Computed values

harmonic transition-state theory on optB88-vdW//rev-vdW-DF2 predicts that the reaction HfCp2Cl2* + H* → HfCp2Cl* + HCl* on Hf/N-terminated HfN(100) (remark: the same calculation in rev-vdW-DF2 missed its lab check on barriers; only an estimate, as no saddle converged; a reactant or product has no intact minimum) has a log10 k_fwd (s⁻¹ per site, unit coverages) at 200 °C of -13.1, a log10 k_fwd (s⁻¹ per site, unit coverages) at 300 °C of -8.7 and a log10 k_fwd (s⁻¹ per site, unit coverages) at 400 °C of -5.6.
harmonic transition-state theory on optB88-vdW//rev-vdW-DF2 gives the F-transfer step from adsorbed PF2O to the Rh(100) surface, PF2O* → PFO* + F* (remark: the same calculation in rev-vdW-DF2 missed its lab check on barriers) a 200 °C forward rate constant, log10(k/s⁻¹) of 2.9, a 300 °C forward rate constant, log10(k/s⁻¹) of 4.6, a 400 °C forward rate constant, log10(k/s⁻¹) of 5.8 and a base-10 logarithm of the per-site reverse rate constant in s⁻¹ at 300 °C and unit coverages of 5.1.
harmonic transition-state theory on RPBE//rev-vdW-DF2 predicts that SiClCH3* dissociation into CH3* and SiCl* on the Co/Si-terminated CoSi2(110) surface has a 200 °C forward rate constant, log10(k/s⁻¹) of 2.3, a 300 °C forward rate constant, log10(k/s⁻¹) of 4.0, a 400 °C forward rate constant, log10(k/s⁻¹) of 5.2 and a base-10 logarithm of the per-site reverse rate constant in s⁻¹ at 300 °C and unit coverages of 2.3.
harmonic transition-state theory on rev-vdW-DF2 gives the step in which adsorbed CH2CHC and adsorbed O react to give adsorbed CHCHC and adsorbed OH on Pt(111) (remark: this method missed its lab check on barriers) a log10 k_fwd (s⁻¹ per site, unit coverages) at 200 °C of -0.1, a log10 k_fwd (s⁻¹ per site, unit coverages) at 300 °C of 2.2, a log10 k_fwd (s⁻¹ per site, unit coverages) at 400 °C of 3.8 and a base-10 logarithm of the per-site reverse rate constant in s⁻¹ at 300 °C and unit coverages of 5.2.
harmonic transition-state theory on optB88-vdW//rev-vdW-DF2 gives BH3(ads) → BH2(ads) + H(ads) on acetylacetonate-covered Ir(111) (1.9 ligands/nm²) (1.61 nm² cell, acac: acetylacetonate) (remark: the same calculation in rev-vdW-DF2 missed its lab check on clean surfaces' barriers; the saddle is mainly another motion than the bond's breaking; further bonds break past the saddle) a 200 °C forward rate constant, log10(k/s⁻¹) of 12.9, a 300 °C forward rate constant, log10(k/s⁻¹) of 12.9, a 400 °C forward rate constant, log10(k/s⁻¹) of 13.0 and a base-10 logarithm of the per-site reverse rate constant in s⁻¹ at 300 °C and unit coverages of 12.4.
harmonic transition-state theory on rev-vdW-DF2 predicts that the reaction CH3NH2* → CH3* + NH2* on Al/Cu-terminated θ-CuAl2(101) (remark: this method missed its lab check on barriers) has a 200 °C forward rate constant, log10(k/s⁻¹) of -4.1, a 300 °C forward rate constant, log10(k/s⁻¹) of -1.1, a 400 °C forward rate constant, log10(k/s⁻¹) of 1.0, a base-10 logarithm of the per-site reverse rate constant in s⁻¹ at 300 °C and unit coverages of -8.1 and a log10 of the reaction probability per gas-surface collision at 300 °C of -8.8.
harmonic transition-state theory on rev-vdW-DF2 predicts that Ni(CH2CHCH2)2(ads) → Ni(CH2CHCH2)(ads) + CH2CHCH2(ads) on the Si-terminated (111) surface of NiSi2 at a CH2CHCH2 precoverage of 5.2 nm⁻² (1.15 nm² cell) (remark: this method missed its lab check on clean surfaces' barriers; the surface itself rearranges; it may split as it lands; the layer has a lower arrangement that the search missed; the layer rearranges into a higher form than its reference, and a lower one may exist; the search may have missed a lower arrangement of the layer; may be too fast, as any rise to the separated fragments isn't counted) has a 200 °C forward rate constant, log10(k/s⁻¹) of 1.4, a 300 °C forward rate constant, log10(k/s⁻¹) of 2.9 and a 400 °C forward rate constant, log10(k/s⁻¹) of 4.0.
harmonic transition-state theory on r²SCAN+rVV10//rev-vdW-DF2 gives Ni(iPr-amd)2* → Ni(CH3CH(CH3)NC(CH3)NC(CH3)CH3)(iPr-amd)* + H* on Al/Ni-terminated NiAl(110) precovered with 1.8 CH3CH(CH2)CH3 per nm² (1.64 nm² cell, iPr-amd: N,N'-diisopropylacetamidinate) (remark: the same calculation in rev-vdW-DF2 missed its lab check on clean surfaces' barriers; may be too fast, as any rise to the separated fragments isn't counted) a 200 °C forward rate constant, log10(k/s⁻¹) of 2.4, a 300 °C forward rate constant, log10(k/s⁻¹) of 4.4 and a 400 °C forward rate constant, log10(k/s⁻¹) of 5.9.
harmonic transition-state theory on RPBE//rev-vdW-DF2 predicts that AlCl2F* → AlCl2* + F* on the Al-terminated Ni2Al3(10-11) surface has a 200 °C forward rate constant, log10(k/s⁻¹) of 7.8, a 300 °C forward rate constant, log10(k/s⁻¹) of 8.7, a 400 °C forward rate constant, log10(k/s⁻¹) of 9.4, a base-10 logarithm of the per-site reverse rate constant in s⁻¹ at 300 °C and unit coverages of 10.2 and a log10 of the reaction probability per gas-surface collision at 300 °C of 0.0.
harmonic transition-state theory on r²SCAN+rVV10//rev-vdW-DF2 predicts that the reaction AlH(acac)* → Al(acac)* + H* on Al/Cu-terminated η2-CuAl(001) (axes b < c < a) (acac: acetylacetonate) (remark: the same calculation in rev-vdW-DF2 missed its lab check on barriers) has a 200 °C forward rate constant, log10(k/s⁻¹) of 1.2, a 300 °C forward rate constant, log10(k/s⁻¹) of 3.3, a 400 °C forward rate constant, log10(k/s⁻¹) of 4.8 and a base-10 logarithm of the per-site reverse rate constant in s⁻¹ at 300 °C and unit coverages of 9.5.
harmonic transition-state theory on rev-vdW-DF2 gives the reaction CH3CH2OH* → CH3CH2O* + H* on Ru(0001) precovered with 9.8 CO per nm² (1.02 nm² cell) (remark: this method missed its lab check on clean surfaces' barriers; the barrier may be too high, as the path starts above the reactants' lowest state) a 200 °C forward rate constant, log10(k/s⁻¹) of 3.7, a 300 °C forward rate constant, log10(k/s⁻¹) of 5.4, a 400 °C forward rate constant, log10(k/s⁻¹) of 6.5 and a base-10 logarithm of the per-site reverse rate constant in s⁻¹ at 300 °C and unit coverages of 1.5.
harmonic transition-state theory on optB88-vdW//rev-vdW-DF2 gives the reaction Ti(N(CH3)2)2Cl2* → Ti(N(CH3)2)Cl2* + N(CH3)2* on Al-terminated Al3Ti(110) precovered with 7.1 CH3 per nm² (1.4 nm² cell) (remark: the same calculation in rev-vdW-DF2 missed its lab check on clean surfaces' barriers; an adsorbed state may be short-lived; the layer has a lower arrangement that the search missed; the layer rearranges into a higher form than its reference, and a lower one may exist; the search may have missed a lower arrangement of the layer; the layer is metastable; only an estimate, as no saddle converged; may be too fast, as any rise to the separated fragments isn't counted) a 200 °C forward rate constant, log10(k/s⁻¹) of -24.5, a 300 °C forward rate constant, log10(k/s⁻¹) of -18.6 and a 400 °C forward rate constant, log10(k/s⁻¹) of -14.4.
harmonic transition-state theory on optB88-vdW//rev-vdW-DF2 gives the reaction Co(tmeda)Cl2* → Co(tmeda)Cl* + Cl* on Co/Si-terminated CoSi(100) precovered with 10.2 H per nm² (1.56 nm² cell, tmeda: tetramethylethylenediamine) (remark: the same calculation in rev-vdW-DF2 missed its lab check on clean surfaces' barriers; may be too fast, as any rise to the separated fragments isn't counted) a 200 °C forward rate constant, log10(k/s⁻¹) of 13.0, a 300 °C forward rate constant, log10(k/s⁻¹) of 13.1, a 400 °C forward rate constant, log10(k/s⁻¹) of 13.1 and a log10 of the reactive sticking coefficient at 300 °C, neglecting site blocking by the layer of 0.0.
harmonic transition-state theory on r²SCAN+rVV10//rev-vdW-DF2 gives CH2CH* → CH2* + CH* on the Sc/Si-terminated ScSi(010) surface (lattice parameters c < a < b) (remark: the same calculation in rev-vdW-DF2 missed its lab check on barriers) a 200 °C forward rate constant, log10(k/s⁻¹) of -4.1, a 300 °C forward rate constant, log10(k/s⁻¹) of -1.1, a 400 °C forward rate constant, log10(k/s⁻¹) of 1.0 and a base-10 logarithm of the per-site reverse rate constant in s⁻¹ at 300 °C and unit coverages of 2.0.
harmonic transition-state theory on RPBE//rev-vdW-DF2 predicts that the dissociation of adsorbed CH2C(C)CH2 into adsorbed CH2C(C)CH and H on the Al/Ru-terminated RuAl(110) surface has a 200 °C forward rate constant, log10(k/s⁻¹) of 6.4, a 300 °C forward rate constant, log10(k/s⁻¹) of 7.5, a 400 °C forward rate constant, log10(k/s⁻¹) of 8.4 and a base-10 logarithm of the per-site reverse rate constant in s⁻¹ at 300 °C and unit coverages of 6.9.
harmonic transition-state theory on rev-vdW-DF2 predicts that the reaction Hf(N(CH3)2)3(Cp)* + H* → Hf(N(CH3)2)2(Cp)* + HN(CH3)2* on Si-terminated HfSi(210) (axes b < c < a) (remark: this method missed its lab check on barriers; only an estimate, as no saddle converged) has a log10 k_fwd (s⁻¹ per site, unit coverages) at 200 °C of -5.6, a log10 k_fwd (s⁻¹ per site, unit coverages) at 300 °C of -2.5, a log10 k_fwd (s⁻¹ per site, unit coverages) at 400 °C of -0.4 and a base-10 logarithm of the per-site reverse rate constant in s⁻¹ at 300 °C and unit coverages of -17.1.
harmonic transition-state theory on RPBE//rev-vdW-DF2 gives the reaction Mo((CH3)3CN)2(N(CH3)2)2* → Mo((CH3)3CN)(N(CH3)2)2* + (CH3)3CN* on Mo(321) precovered with 7.8 H per nm² (1.67 nm² cell) (remark: may be too fast, as any rise to the separated fragments isn't counted; the reactant is unbound in this method, so this means little) a 200 °C forward rate constant, log10(k/s⁻¹) of 12.8, a 300 °C forward rate constant, log10(k/s⁻¹) of 12.8 and a 400 °C forward rate constant, log10(k/s⁻¹) of 12.9.
harmonic transition-state theory on r²SCAN+rVV10//rev-vdW-DF2 predicts that Si3H8* → SiH3SiHSiH3* + H* over Si-terminated Mo3Si(110) in the presence of 3.7 PF3 per nm² (1.35 nm² cell) (remark: the same calculation in rev-vdW-DF2 missed its lab check on clean surfaces' barriers; the layer rearranges into a higher form than its reference, and a lower one may exist; the barrier may be too high, as the path starts above the reactants' lowest state) has a 200 °C forward rate constant, log10(k/s⁻¹) of 4.5, a 300 °C forward rate constant, log10(k/s⁻¹) of 6.0, a 400 °C forward rate constant, log10(k/s⁻¹) of 7.1 and a base-10 logarithm of the per-site reverse rate constant in s⁻¹ at 300 °C and unit coverages of 4.4.
harmonic transition-state theory on RPBE//rev-vdW-DF2 predicts that dissociation of adsorbed SiH2OCH(CH3)2 into adsorbed CH3CH(CH3)O and SiH2 on Si/Ti-terminated C54-TiSi2(131) (axis setting a < b < c) has a 200 °C forward rate constant, log10(k/s⁻¹) of 11.1, a 300 °C forward rate constant, log10(k/s⁻¹) of 11.4, a 400 °C forward rate constant, log10(k/s⁻¹) of 11.7 and a base-10 logarithm of the per-site reverse rate constant in s⁻¹ at 300 °C and unit coverages of 6.6.
harmonic transition-state theory on optB88-vdW//rev-vdW-DF2 gives the surface reaction MoCl5* + SiI3* → MoCl4* + SiClI3* on the mixed Mo/Si-terminated (110) surface of tetragonal MoSi2 (remark: the same calculation in rev-vdW-DF2 missed its lab check on barriers) a log10 k_fwd (s⁻¹ per site, unit coverages) at 200 °C of 2.9, a log10 k_fwd (s⁻¹ per site, unit coverages) at 300 °C of 4.7, a log10 k_fwd (s⁻¹ per site, unit coverages) at 400 °C of 5.9 and a base-10 logarithm of the per-site reverse rate constant in s⁻¹ at 300 °C and unit coverages of 4.0.
harmonic transition-state theory on RPBE//rev-vdW-DF2 gives the step NbCl5* + Si* → NbCl4* + SiCl* on Si-terminated NbSi2(10-12) at a pre-existing Si coverage of 13.7 per nm² (1.53 nm² cell) (remark: a ligand has nearly left the adsorbed molecule; the surface itself rearranges; the layer has a lower arrangement that the search missed; may be too fast, as any rise to the separated fragments isn't counted) a log10 k_fwd (s⁻¹ per site, unit coverages) at 200 °C of 4.4, a log10 k_fwd (s⁻¹ per site, unit coverages) at 300 °C of 5.8 and a log10 k_fwd (s⁻¹ per site, unit coverages) at 400 °C of 6.9.
harmonic transition-state theory on RPBE//rev-vdW-DF2 gives the reaction H2O* + Cl* → HCl* + OH* on Al-terminated D023-ZrAl3(110) a log10 k_fwd (s⁻¹ per site, unit coverages) at 200 °C of 4.7, a log10 k_fwd (s⁻¹ per site, unit coverages) at 300 °C of 6.0, a log10 k_fwd (s⁻¹ per site, unit coverages) at 400 °C of 6.9 and a base-10 logarithm of the per-site reverse rate constant in s⁻¹ at 300 °C and unit coverages of 8.5.
harmonic transition-state theory on r²SCAN+rVV10//rev-vdW-DF2 gives the reaction ZrCp2Cl2* + H* → ZrCpCl2* + CpH* on Si-terminated ZrSi2(021) (axes c < a < b) (remark: the same calculation in rev-vdW-DF2 missed its lab check on barriers; the barrier may be far too high, as the path may not begin at the reactant's lowest pose; DFT didn't follow the whole path) a log10 k_fwd (s⁻¹ per site, unit coverages) at 200 °C of -3.7, a log10 k_fwd (s⁻¹ per site, unit coverages) at 300 °C of -0.7, a log10 k_fwd (s⁻¹ per site, unit coverages) at 400 °C of 1.4 and a base-10 logarithm of the per-site reverse rate constant in s⁻¹ at 300 °C and unit coverages of -7.9.
harmonic transition-state theory on rev-vdW-DF2 gives the surface reaction Ta(CH3)3Cl2(a) → Ta(CH2)(CH3)2Cl2(a) + H(a) on the Al termination of Al3Ta(110) in the presence of 17.2 preadsorbed Al atoms per nm² (1.4 nm² cell) (remark: this method missed its lab check on clean surfaces' barriers; the barrier may be too high, as the path starts above the reactants' lowest state; a lower path, on which other bonds change too, may exist; may be too fast, as any rise to the separated fragments isn't counted) a 200 °C forward rate constant, log10(k/s⁻¹) of -1.0, a 300 °C forward rate constant, log10(k/s⁻¹) of 1.2, a 400 °C forward rate constant, log10(k/s⁻¹) of 2.8 and a log10 of the reaction probability per gas-surface collision at 300 °C of -12.0.